Computed values

When Ta2AlLa2KO10 (C2/c) is calculated with r2SCAN meta-GGA, the density is 6.53 g/cm3 and the energy of cohesion is 6.87 eV/atom.
When InScSe2 (P63/mmc) is calculated with r²SCAN+rVV10, the density is 5.30 g/cm3 and the energy of cohesion is 4.43 eV/atom.